Computed values

cubic rubidium perchlorate in F4̄3m / r2SCAN / formation enthalpy -0.7 eV/atom [measured: RbClO4 (Pnma): formation enthalpy -435 kJ/mol (298 K)]
LaRu2Ge2 in I4/mmm / r2SCAN+rVV10 / formation enthalpy -0.7 eV/atom
InPb₂Sn₂ in I4/mmm / r2SCAN+rVV10 / formation enthalpy 0.1 eV/atom
UScC₂ in R3̄m / r2SCAN / formation enthalpy -0.5 eV/atom
calcium bromide chloride (CaBrCl) in Pmn2₁ / r2SCAN+rVV10 / formation enthalpy -2.5 eV/atom
CaMgSiO4 in I-4 / r2SCAN+rVV10 / formation enthalpy -3.1 eV/atom [measured: CaMgSiO4 (monticellite, Pnma): formation enthalpy -2251.3 kJ/mol (298 K)]
Nb₃VB₄O₁₆ in P4̄m2 / r2SCAN / formation enthalpy -2.7 eV/atom
Li₂TlBi₃F₁₆ in P4̄ / r2SCAN / formation enthalpy -2.4 eV/atom